crystal	system	functional	remark	segregation energy from its most stable form, off the lattice sites beside an empty Si site, in bulk NiSi2 (negative if bound) (most stable site) [eV]
C replacing Si at the Σ11 (113)[1-10] STGB in fluorite-structure NiSi2	one segregated atom for every 0.72 nm² of boundary	GGA-PBEsol	not checked against measurements; the solute relaxes over 1 Å off that site	-1.98
C_Si at the coincidence-site-lattice interface between Si-terminated NiSi2(111) and O-terminated α-quartz SiO2(0001)	0.88 nm² of interface per solute atom, surface cell ratio 7:4, relative rotation 19.1°, residual SiO2 strain 2.4% / 2.4%	GGA-PBEsol	not checked against measurements; an idealized interface, with no sites tried inside the SiO2; the partner has distorted	-2.50